Task: estimate the rev-vdW-DF2 result for interstitial oxygen within the layer of free-standing single-layer 2H-MoSe2 (remark: such values missed their lab check).
Answer: trap level Et − Ev (0/-1) 1.74 eV, trap depth Ec − Et (0/-1) -0.25 eV and absolute (0/-1) transition level (vacuum level = 0) -3.79 eV

Task: estimate the rev-vdW-DF2 result for Mn_W–H_ad complex in free-standing monolayer 2H-WSe2 (remark: the same atoms are lower as another defect; its spin or shape changed in this method; such values missed their lab check).
Answer: trap level Et − Ev (+1/0) 0.31 eV, trap depth Ec − Et (+1/0) 1.29 eV and absolute (+1/0) transition level (vacuum level = 0) -5.01 eV

Task: estimate the DD-r2SCAN result for the Mg-O pair (Mg(Zn)–O(i)) in InGaZnO4 (No. 10) (ordered-cation model, ground-state structure for each q) (remark: the pair may not be bound; not checked against measurements).
Answer: trap level Et − Ev (0/-2) 3.17 eV, rate of change with pressure of ET − EV for the (0/-2) level -9 meV/GPa and pressure coefficient of the (0/-2) transition level relative to the conduction band, as depth below the CBM 32 meV/GPa

Q: What does r2SCAN with HSE06 band edges give for Fe substituting for Si in β-SiC (remark: less sure for a partly filled d or f shell; this method missed its lab check)?
A: The trap level Et − Ev (+2/+1) is 0.42 eV, the trap depth Ec − Et (+2/+1) is 1.81 eV, the trap level Et − Ev (+1/0) is 1.01 eV, the trap depth Ec − Et (+1/0) is 1.22 eV, the trap level Et − Ev (0/-1) is 1.54 eV and the trap depth Ec − Et (0/-1) is 0.69 eV.

Task: estimate the DFT-HSE06 result for Ru substituting for Hf in CdI2-type HfS2 (remark: less sure for a partly filled d or f shell).
Answer: trap level Et − Ev (0/-1) 0.59 eV, trap depth Ec − Et (0/-1) 1.24 eV, trap level Et − Ev (-1/-2) 1.29 eV and trap depth Ec − Et (-1/-2) 0.54 eV

Q: What does DFT-HSE06 give for Bi on W's site in free-standing monolayer 2H-WS2 (remark: such values missed their lab check)?
A: The trap level Et − Ev (+1/0) is 0.18 eV, the trap depth Ec − Et (+1/0) is 2.18 eV, the absolute (+1/0) transition level (vacuum level = 0) is -5.94 eV, the trap level Et − Ev (0/-1) is 1.15 eV, the trap depth Ec − Et (0/-1) is 1.21 eV and the absolute (0/-1) transition level (vacuum level = 0) is -4.96 eV.

Task: estimate the DFT-r2SCAN result for Sc on Ga's site next to a vacancy of Ga in wurtzite GaN (P63mc) (net spin 3 μB at charge 0 and 2 μB at charge -1) (remark: the spin is unsure; this method missed its lab check).
Answer: trap level Et − Ev (0/-1) 0.85 eV and trap depth Ec − Et (0/-1) 1.51 eV

Q: What does DFT-HSE06 give for the Ti-F pair (Ti(Hf)–F(i)) in baddeleyite-type HfO2 (ground-state structure at each charge state q) (remark: not checked against measurements)?
A: The trap level Et − Ev (-1/-2) is 3.93 eV, the rate of change with pressure of ET − EV for the (-1/-2) level is 23 meV/GPa and the pressure coefficient of the (-1/-2) transition level relative to the conduction band, as depth below the CBM is -23 meV/GPa.

Task: estimate the DFT-HSE06 result for C substituting for O in ζ-Nb2O5 (Wyckoff position 8f, coordinated by 2 Nb at 1.94 Å on average) (remark: a charge may not be stable; the host's gap is unsure).
Answer: trap level Et − Ev (+4/+1) 3.31 eV and trap depth Ec − Et (+4/+1) 0.87 eV

Task: estimate the DFT-HSE06 result for O2-for-S substitution in a free-standing octahedral (1T) ZrS2 monolayer (remark: the defect holds the carrier little better than the perfect sheet does; the same atoms are lower as another defect; such values missed their lab check).
Answer: trap level Et − Ev (+2/0) 0.11 eV, trap depth Ec − Et (+2/0) 1.94 eV and absolute (+2/0) transition level (vacuum level = 0) -7.00 eV

Q: What does r2SCAN+rVV10 give for H_Te defect in a free-standing 2H-MoTe2 monolayer (remark: such values missed their lab check)?
A: The trap level Et − Ev (+1/0) is 0.21 eV, the trap depth Ec − Et (+1/0) is 0.97 eV, the absolute (+1/0) transition level (vacuum level = 0) is -4.87 eV, the trap level Et − Ev (0/-1) is 0.91 eV, the trap depth Ec − Et (0/-1) is 0.26 eV and the absolute (0/-1) transition level (vacuum level = 0) is -4.16 eV.

Q: What does DD-r2SCAN give for Cr substituting for Al in α-Al2O3 (No. 167) (N↑ − N↓ equivalent to 1 μB at q = +2 and 2 μB at q = +1)?
A: The trap level Et − Ev (+2/+1) is 0.58 eV and the trap depth Ec − Et (+2/+1) is 9.57 eV.

Task: estimate the DFT-HSE06 result for Br on S's site in 2H-MoS2 (P63/mmc) (remark: a charge may not be stable; this method missed its lab check).
Answer: trap level Et − Ev (0/-1) 1.41 eV and trap depth Ec − Et (0/-1) 0.04 eV

Task: estimate the DD-RSH-CAM result for Sb substituting for Al in wurtzite AlN (No. 186).
Answer: trap level Et − Ev (+2/0) 3.89 eV and trap depth Ec − Et (+2/0) 2.50 eV

Task: estimate the DFT-r2SCAN result for nitrogen incorporated in place of oxygen in an amorphous oxide of In, Ga and Zn in the atomic ratio 4:1:1 (parent site O, CN = 4: Ga (2.07 Å), In (2.18, 2.19, 2.20 Å)) (remark: a learned potential made the glass; not checked against measurements, and a related check on crystals missed; one site in one model).
Answer: trap level Et − Ev (+1/-1) 0.79 eV

Q: What does dielectric-dependent range-separated hybrid r2SCAN give for freestanding monolayer h-BN with Cd substituted at the B site (remark: such values missed their lab check)?
A: The trap level Et − Ev (+1/0) is 1.29 eV, the absolute (+1/0) transition level (vacuum level = 0) is -6.56 eV, the trap level Et − Ev (0/-1) is 3.48 eV and the absolute (0/-1) transition level (vacuum level = 0) is -4.37 eV.

Task: estimate the DD-RSH-CAM result for O substituting for Ge in zinc blende Ge0.5Si0.5 (remark: a less sure level).
Answer: trap level Et − Ev (0/-1) 0.50 eV and trap depth Ec − Et (0/-1) 0.51 eV

Q: What does DFT-HSE06 give for Ru at an interstitial site in Pb2ZrTiO6 (No. 160) (remark: a lower state may be missing; less sure for a partly filled d or f shell; a charge may not be stable; the host's gap is unsure; this method missed its lab check)?
A: The trap level Et − Ev (+4/+3) is 1.22 eV, the trap depth Ec − Et (+4/+3) is 2.71 eV, the trap level Et − Ev (+3/+2) is 1.41 eV and the trap depth Ec − Et (+3/+2) is 2.52 eV.

Q: What does dielectric-dependent range-separated hybrid r2SCAN give for a vacancy of S in free-standing monolayer GeS (puckered) (remark: the defect holds the carrier little better than the perfect sheet does; an unsure charge correction; such values missed their lab check)?
A: The trap level Et − Ev (+2/+1) is 0.01 eV, the trap depth Ec − Et (+2/+1) is 3.45 eV and the absolute (+2/+1) transition level (vacuum level = 0) is -6.13 eV.

Q: What does DFT-r2SCAN give for nitrogen incorporated in place of oxygen in an amorphous oxide of In, Ga and Zn in the atomic ratio 2:1:3 (O site with Ga–O = 1.89 Å and In–O = 2.09, 2.19 Å before defect formation) (remark: a learned potential made the glass; not checked against measurements, and a related check on crystals missed; one site in one model; may include the glass's own relaxation)?
A: The trap level Et − Ev (+1/-1) is 0.84 eV.

Task: estimate the r2SCAN with HSE06 band edges result for Zn at an interstitial site in polar orthorhombic ZrO2 (remark: a lower state may be missing; the host's gap may be too narrow).
Answer: trap level Et − Ev (+2/0) 4.12 eV and trap depth Ec − Et (+2/0) 1.38 eV

Task: estimate the dielectric-dependent range-separated hybrid r2SCAN result for an adatom of Bi on free-standing monolayer 1T-SnSe2 (remark: the defect holds the carrier little better than the perfect sheet does; a charge is only barely stable; such values missed their lab check).
Answer: trap level Et − Ev (+2/+1) 0.31 eV, trap depth Ec − Et (+2/+1) 2.05 eV and absolute (+2/+1) transition level (vacuum level = 0) -6.73 eV

Task: estimate the rev-vdW-DF2 result for the Cl-on-Zr defect in suspended monolayer β-ZrNCl (remark: the same atoms are lower as another defect; an unsure charge correction; such values missed their lab check).
Answer: trap level Et − Ev (+2/+1) -0.35 eV, trap depth Ec − Et (+2/+1) 2.26 eV and absolute (+2/+1) transition level (vacuum level = 0) -7.23 eV

Q: What does G0W0 from r2SCAN + r2SCAN relaxation energies give for C substituting for Y in trigonal YOF (remark: a charge may not be stable; the host's gap may be too narrow; not converged with the cell's size; not checked against measurements)?
A: The trap level Et − Ev (-1/-2) is 5.91 eV.

Q: What does DFT-HSE06 give for Cr substituting for Ti in anatase TiO2 (ground-state structure at each charge state q) (remark: not checked against measurements)?
A: The trap level Et − Ev (0/-1) is 1.85 eV, the rate of change with pressure of ET − EV for the (0/-1) level is 11 meV/GPa and the pressure coefficient of the (0/-1) transition level relative to the conduction band, as depth below the CBM is -13 meV/GPa.

Task: estimate the DD-RSH-CAM result for Na on Si's site in beta-Si3N4 (P63/m).
Answer: trap level Et − Ev (0/-1) 1.72 eV, trap depth Ec − Et (0/-1) 5.16 eV, trap level Et − Ev (-1/-2) 2.48 eV, trap depth Ec − Et (-1/-2) 4.40 eV, trap level Et − Ev (-2/-3) 2.93 eV and trap depth Ec − Et (-2/-3) 3.96 eV

Q: What does HSE06 + a hydrogenic model with r2SCAN's band mass give for Sn substituting for In in wurtzite InN (remark: an unsure finite-size correction; this method missed its lab check)?
A: The trap level Et − Ev (+1/0) is 0.68 eV and the trap depth Ec − Et (+1/0) is 0.00 eV.

Q: What does r2SCAN+rVV10 with HSE06 band edges + a polaron self-interaction correction give for Na substituting for In in ordered In0.75Al0.25As (No. 215) (atomically ordered alloy) (remark: spin-orbit coupling matters here, and is left out; may be too deep; a charge may not be stable)?
A: The trap level Et − Ev (-1/-2) is 0.57 eV and the trap depth Ec − Et (-1/-2) is 0.46 eV.

Q: What does r2SCAN+rVV10 with HSE06 band edges give for As substituting for S in greenockite (CdS) (remark: may be too deep; this method missed its lab check)?
A: The trap level Et − Ev (+3/+1) is 0.33 eV and the trap depth Ec − Et (+3/+1) is 1.90 eV.

Q: What does G0W0 from r2SCAN + r2SCAN relaxation energies give for Mo at an interstitial site in cubic SrTiO3 (No. 221) (remark: a lower state may be missing; less sure for a partly filled d or f shell; an unsure finite-size correction; the host's gap is unsure; not converged with the cell's size; not checked against measurements)?
A: The trap level Et − Ev (+6/+5) is 1.50 eV.

Task: estimate the r2SCAN with HSE06 band edges result for Si at an interstitial site in α-Ge (remark: an unsure finite-size correction; a charge may not be stable; a lower state may be missing; spin-orbit coupling matters here, and is left out; this method missed its lab check).
Answer: trap level Et − Ev (+2/0) 0.25 eV and trap depth Ec − Et (+2/0) 0.51 eV

Task: estimate the DFT-HSE06 result for Sb substituting for Ba in tetragonal BaTiO3 (remark: the perfect host is probably unstable at 0 K; the host's gap is unsure).
Answer: trap level Et − Ev (+3/+1) 0.62 eV and trap depth Ec − Et (+3/+1) 2.74 eV